Calculated properties

hydrogen-covered (000-1) face of 4H-SiC with bilayer-high surface steps, reaction H* → H(g) (desorption of a radical) at a surface Si atom at a step's edge, 2.62 nm² cell by rev-vdW-DF2//r2SCAN+rVV10 (remark: not checked against measurements) => desorption reaction energy 3.97 eV